1. LaI3 [Cmcm], n-type carriers: HSE06+SOC Seebeck coefficient α for a doping density of 1e+18/cm³ at 300 K -511 μV/K, Seebeck coefficient α for a doping density of 1e+19/cm³ at 300 K -315 μV/K, Seebeck coefficient α for a doping density of 1e+20/cm³ at 300 K -132 μV/K, Seebeck coefficient α for a doping density of 1e+21/cm³ at 300 K -40 μV/K
2. Zr2Sr3O7 [I4/mmm], n-type carriers: r2SCAN+SOC Seebeck coefficient α for a doping density of 1e+18/cm³ at 300 K -484 μV/K, Seebeck coefficient α for a doping density of 1e+19/cm³ at 300 K -287 μV/K, Seebeck coefficient α for a doping density of 1e+20/cm³ at 300 K -100 μV/K, Seebeck coefficient α for a doping density of 1e+21/cm³ at 300 K -21 μV/K
3. Zn2SrSb2 [P-3m1], hole transport: r2SCAN+SOC (remark: The undoped crystal's own electrons and holes change the coefficient by 10 μV/K or more up to 10²⁰ per cm³ at 300 K, up to 10²⁰ at 600 K and up to 10²⁰ at 900 K, and the second set's often at heavier doping and lower temperature too. Those values, of which some even have their sign reversed, hang on the overlap, and on giving electrons and holes the same relaxation time. r2SCAN can close a real gap. HSE06 gives these bands a gap of 0.13 eV) Seebeck coefficient α for a doping density of 1e+18/cm³ at 300 K -34 μV/K, Seebeck coefficient α for a doping density of 1e+19/cm³ at 300 K -23 μV/K, Seebeck coefficient α for a doping density of 1e+20/cm³ at 300 K 50 μV/K, Seebeck coefficient α for a doping density of 1e+21/cm³ at 300 K 17 μV/K
4. Ta2SrN4 [Cmcm], hole transport: HSE06+SOC Seebeck coefficient α for a doping density of 1e+18/cm³ at 300 K 609 μV/K, Seebeck coefficient α for a doping density of 1e+19/cm³ at 300 K 413 μV/K, Seebeck coefficient α for a doping density of 1e+20/cm³ at 300 K 232 μV/K, Seebeck coefficient α for a doping density of 1e+21/cm³ at 300 K 87 μV/K